titanium platinum nickel germanide (Ti5Pt4NiGe5) in R3m, No. 160
functional: PET-OMat-S (machine-learned potential)
min. optical phonon freq. at Γ (imag. as negative): 43.45 1/cm